An O atom (of a hydroxyl; neighbours Ga at 1.87 Å (which has 4 O), In at 2.15 Å (4 O); H at 1.007 Å; 1.01 Å from the defect) at an O vacancy holding two H (charge +2; as one H on metal and a hydroxyl; the missing O was bonded to 1 In, 1 Ga and 2 Zn; nearest metals In at 1.8 Å, Zn at 2.0 Å, Zn at 2.2 Å, Ga at 2.4 Å and Zn at 3.6 Å) in amorphous mixed oxide of indium, gallium and zinc in the atomic proportions 2:1:1 was studied in HSE06 on r2SCAN geometries (remark: such values missed their lab check; a learned potential made the glass), where its ¹⁷O quadrupolar coupling constant C_Q equals 6.32 MHz and its quadrupolar asymmetry parameter η_Q equals 0.33.
An O atom (bonded to 2 In and 1 Ga; 2.65 Å from the defect) at an O vacancy (charge +2; the missing O was bonded to 1 In, 1 Ga and 1 Zn; nearest metals In at 2.3 Å, Zn at 2.4 Å, Ga at 2.7 Å, Zn at 2.9 Å and Zn at 3.5 Å) in low-density amorphous structure of InGaZnO4 at 4.75 grams per cubic centimetre was studied in HSE06 on r2SCAN geometries (remark: such values missed their lab check; a learned potential made the glass; includes a lasting rearrangement of the glass; the sign means little, as η is near 1), where its ¹⁷O quadrupolar coupling constant C_Q equals -3.86 MHz.
An O atom (bonded to 3 Ga; 3.15 Å from the defect) at an O vacancy (charge 0; the missing O was bonded to 3 Ga; nearest metals Ga at 1.6 Å, Ga at 1.6 Å, Ga at 3.0 Å, Ga at 3.1 Å and Ga at 3.8 Å) in amorphous Ga2O3 was studied in r²SCAN (remark: such values missed their lab check; a learned potential made the glass), where its ¹⁷O quadrupolar coupling constant C_Q equals 5.92 MHz and its quadrupolar asymmetry parameter η_Q equals 0.31.
An O atom (bonded to 3 In; 2.66 Å from the defect) at an O vacancy (charge 0; the missing O was bonded to 4 In; nearest metals In at 1.9 Å, In at 2.0 Å, In at 2.6 Å, In at 2.6 Å and In at 3.6 Å) in amorphous In-Ga-Zn oxide (In:Ga:Zn = 3:1:1) was studied in HSE06 on r2SCAN geometries (remark: such values missed their lab check; a learned potential made the glass), where its ¹⁷O quadrupolar coupling constant C_Q equals 5.88 MHz.
Within HSE06 on r2SCAN geometries, an O atom (bonded to 2 In and 2 Zn; 3.06 Å from the defect) at an O vacancy (charge 0; the missing O was bonded to 1 In, 1 Ga and 1 Zn; nearest metals Zn at 1.5 Å, Ga at 1.7 Å, In at 2.7 Å, Zn at 3.2 Å and Zn at 3.4 Å) in amorphous mixed oxide of indium, gallium and zinc in the atomic proportions 5:1:6 (remark: such values missed their lab check; a learned potential made the glass; it may ionize in a larger cell) is found to have a ¹⁷O quadrupolar coupling constant C_Q of 2.72 MHz.
An O atom (bonded to 2 In, 1 Ga and 1 Zn; 3.85 Å from the defect) at an O vacancy (charge 0; the missing O was bonded to 1 In, 1 Ga and 2 Zn; nearest metals Zn at 1.7 Å, In at 1.7 Å, Ga at 2.0 Å, Zn at 2.4 Å and Zn at 3.5 Å) in amorphous mixed oxide of indium, gallium and zinc in the atomic proportions 2:1:3 was studied in HSE06 on r2SCAN geometries (remark: such values missed their lab check; a learned potential made the glass; it may ionize in a larger cell; includes a lasting rearrangement of the glass), where its ¹⁷O quadrupolar coupling constant C_Q equals 0.59 MHz.
An O atom (bonded to 1 Ga and 3 Zn; 2.56 Å from the defect) at interstitial H (charge -1; as a hydroxyl; nearest metals Ga at 2.3 Å, Zn at 2.4 Å, Zn at 2.5 Å, Zn at 2.5 Å and In at 3.1 Å) in amorphous mixed oxide of indium, gallium and zinc in the atomic proportions 1:1:2 was studied in LAK on r2SCAN geometries (remark: such values missed their lab check; a learned potential made the glass; it may ionize in a larger cell; metals trap two of the electrons, and in HSE06 such forms are almost never as stable as charge +1), where its ¹⁷O quadrupolar coupling constant C_Q equals -1.10 MHz.
Within LAK on r2SCAN geometries, an O atom (bonded to 2 Ga and 1 Zn; 3.54 Å from the defect) at an O vacancy (charge +2; the missing O was bonded to 2 In and 1 Ga; nearest metals Ga at 2.2 Å, In at 2.5 Å, In at 2.6 Å, Ga at 3.1 Å and In at 3.4 Å) in amorphous mixed oxide of indium, gallium and zinc in the atomic proportions 1:4:1 (remark: such values missed their lab check; a learned potential made the glass) is found to have a ¹⁷O quadrupolar coupling constant C_Q of 4.73 MHz.
An O atom (bonded to 1 In, 1 Ga and 2 Zn at 1.90 to 2.14 Å) in amorphous In-Ga-Zn oxide (In:Ga:Zn = 4:2:3) (defect-free, quenched sample 3) was studied in LAK on r2SCAN geometries (remark: such values missed their lab check; a learned potential made the glass), where its ¹⁷O quadrupolar coupling constant C_Q equals 1.39 MHz.
An O atom (bonded to 3 In; 2.68 Å from the defect) at an O vacancy (charge 0; the missing O was bonded to 3 In and 1 Ga; nearest metals Ga at 1.6 Å, In at 1.9 Å, In at 2.4 Å, In at 2.5 Å and In at 3.7 Å) in amorphous InGaO_x (In/Ga = 3/1) was studied in HSE06 on r2SCAN geometries (remark: such values missed their lab check; a learned potential made the glass), where its ¹⁷O quadrupolar coupling constant C_Q equals 3.50 MHz.
An O atom (bonded to 2 Ga and 1 Zn; 2.73 Å from the defect) at an O vacancy holding two H (charge 0; as two H on metals; the missing O was bonded to 1 In, 2 Ga and 1 Zn; nearest metals Zn at 1.9 Å, Ga at 2.0 Å, In at 2.2 Å, Ga at 3.0 Å and Ga at 3.2 Å) in amorphous In-Ga-Zn oxide (In:Ga:Zn = 1:2:1) was studied in HSE06 on r2SCAN geometries (remark: such values missed their lab check; a learned potential made the glass; includes a lasting rearrangement of the glass), where its ¹⁷O quadrupolar coupling constant C_Q equals 5.20 MHz.
Within r²SCAN, an O atom (neighbours Ga at 1.85 Å (which has 4 O), Ga at 1.90 Å (3 O), Ga at 1.90 Å (4 O); 2.47 Å from the defect) at an O vacancy holding one H (charge +1; as H on metal; the missing O was bonded to 3 Ga; nearest metals Ga at 1.8 Å, Ga at 2.0 Å, Ga at 2.3 Å, Ga at 3.3 Å and Zn at 3.4 Å) in amorphous GaZnO_x (Ga/Zn = 2/1) (remark: such values missed their lab check; a learned potential made the glass) is found to have a ¹⁷O quadrupolar coupling constant C_Q of 5.77 MHz and a quadrupolar asymmetry parameter η_Q of 0.12.
An O atom (bonded to 3 In and 1 Ga; 3.79 Å from the defect) at interstitial H (charge +1; as a hydroxyl; nearest metals In at 2.7 Å, In at 2.7 Å, In at 2.8 Å, In at 3.0 Å and In at 3.1 Å) in amorphous In-Ga-Zn oxide (In:Ga:Zn = 4:1:1) was studied in LAK on r2SCAN geometries (remark: such values missed their lab check; a learned potential made the glass; the structure isn't a minimum in HSE06; includes a lasting rearrangement of the glass), where its ¹⁷O quadrupolar coupling constant C_Q equals -2.18 MHz.
An O atom (bonded to 2 Ga and 2 Zn; 3.82 Å from the defect) at interstitial H (charge -1; as H on metal; nearest metals Zn at 1.7 Å, Zn at 1.7 Å, Zn at 2.4 Å, Zn at 3.1 Å and In at 3.1 Å) in amorphous mixed oxide of indium, gallium and zinc in the atomic proportions 1:3:2 was studied in LAK on r2SCAN geometries (remark: such values missed their lab check; a learned potential made the glass; usually not the lowest form at this charge; the sign means little, as η is near 1), where its ¹⁷O quadrupolar coupling constant C_Q equals -2.15 MHz.
Within HSE06 on r2SCAN geometries, an O atom (bonded to 3 In; 3.08 Å from the defect) at an O vacancy holding one H (charge +1; as H on metal; the missing O was bonded to 2 In, 1 Ga and 1 Zn; nearest metals Ga at 1.9 Å, Zn at 2.5 Å, In at 2.7 Å, In at 3.1 Å and In at 3.6 Å) in amorphous mixed oxide of indium, gallium and zinc in the atomic proportions 3:2:1 (remark: such values missed their lab check; a learned potential made the glass) is found to have a ¹⁷O quadrupolar coupling constant C_Q of 5.43 MHz.
An O atom (bonded to 3 In and 1 Zn at 2.09 to 2.22 Å) in amorphous InZnO_x (In/Zn = 1/1) (defect-free, melt-quenched sample 4) was studied in HSE06 on r2SCAN geometries (remark: such values missed their lab check; a learned potential made the glass), where its ¹⁷O quadrupolar coupling constant C_Q equals -2.16 MHz.
Within r2SCAN with semicore states, an O atom (bonded to 3 In and 1 Ga at 1.99 to 2.24 Å) in amorphous mixed oxide of indium, gallium and zinc in the atomic proportions 10:1:1 (defect-free, melt-quenched sample 3) (remark: such values missed their lab check; a learned potential made the glass) is found to have a ¹⁷O quadrupolar coupling constant C_Q of 1.79 MHz.
Within r²SCAN, an O atom (bonded to 1 In, 1 Ga and 2 Zn at 1.89 to 2.34 Å) in amorphous mixed oxide of indium, gallium and zinc in the atomic proportions 3:1:2 (defect-free, melt-quenched sample 7) (remark: such values missed their lab check; a learned potential made the glass; the sign means little, as η is near 1) is found to have a ¹⁷O quadrupolar coupling constant C_Q of 2.10 MHz and a quadrupolar asymmetry parameter η_Q of 0.96.
Within r2SCAN with semicore states, an O atom (bonded to 3 Ga at 1.87 to 1.91 Å) in amorphous mixed oxide of indium, gallium and zinc in the atomic proportions 2:2:1 (defect-free, melt-quenched sample 8) (remark: such values missed their lab check; a learned potential made the glass) is found to have a ¹⁷O quadrupolar coupling constant C_Q of 5.28 MHz.
Within r²SCAN, an O atom (bonded to 4 Zn; 2.63 Å from the defect) at interstitial H (charge -1; as H on metal; nearest metals Ga at 1.6 Å, Zn at 2.0 Å, Zn at 2.1 Å, Zn at 3.2 Å and Zn at 3.3 Å) in amorphous mixed oxide of indium, gallium and zinc in the atomic proportions 1:3:6 (remark: such values missed their lab check; a learned potential made the glass; usually not the lowest form at this charge) is found to have a ¹⁷O quadrupolar coupling constant C_Q of 1.20 MHz and a quadrupolar asymmetry parameter η_Q of 0.39.
Within HSE06 on r2SCAN geometries, an O atom (bonded to 1 Ga and 3 Zn at 1.91 to 2.04 Å) in amorphous GaZnO_x (Ga/Zn = 1/2) (defect-free, melt-quenched sample 1) (remark: such values missed their lab check; a learned potential made the glass) is found to have a ¹⁷O quadrupolar coupling constant C_Q of 1.84 MHz.
Within r²SCAN, an O atom (bonded to 3 In and 1 Zn; to 4 In without the defect; 1.46 Å from the defect) at an O vacancy holding one H (charge +1; as H on metal; the missing O was bonded to 3 In and 1 Zn; nearest metals Zn at 1.6 Å, In at 2.1 Å, In at 2.6 Å, Zn at 3.0 Å and In at 3.0 Å) in amorphous mixed oxide of indium, gallium and zinc in the atomic proportions 5:1:3 (remark: such values missed their lab check; a learned potential made the glass; the sign means little, as η is near 1) is found to have a ¹⁷O quadrupolar coupling constant C_Q of 3.02 MHz and a quadrupolar asymmetry parameter η_Q of 0.98.
Within HSE06 on r2SCAN geometries, an O atom (bonded to 4 In at 2.14 to 2.28 Å) (the lower in coupling of 2 such) in amorphous In2O3 (defect-free, melt-quenched sample 3) (remark: such values missed their lab check; a learned potential made the glass) is found to have a ¹⁷O quadrupolar coupling constant C_Q of -3.14 MHz.
Within HSE06 on r2SCAN geometries, an O atom (bonded to 1 In and 2 Ga; 3.42 Å from the defect) (the lower in coupling of 2 such) at interstitial H (charge +1; as a hydroxyl; nearest metals In at 2.6 Å, In at 2.7 Å, In at 2.7 Å, In at 3.0 Å and Ga at 3.0 Å) in amorphous InGaO_x (In/Ga = 1/1) (remark: such values missed their lab check; a learned potential made the glass; includes a lasting rearrangement of the glass) is found to have a ¹⁷O quadrupolar coupling constant C_Q of 4.65 MHz.